Calculated properties

formula	system	functional	remark	E<sub>B</sub>(Hf 4f7/2) (adsorbate-free surface E<sub>vac</sub> = 0, calibrated to one experimental line) [eV]
hydroxylated monoclinic HfO<sub>2</sub> (-111) facet with 2.3 terminal OH and 2.3 μ-OH groups per nm²	surface Hf atom (bonded to 6 O, and to O and C of the adsorbate; 1.6 Å below the adsorbate-free surface's top heavy atom) beside intact adsorbed CO2, at a coverage of 0.76/nm²	r2SCAN ΔSCF on r2SCAN+rVV10 geometries	its lab check passed, but had no case like this; its calibration, in a metal, may not carry over; at best metastable, as a reacted form is lower; less sure for a transition metal in a compound	21.67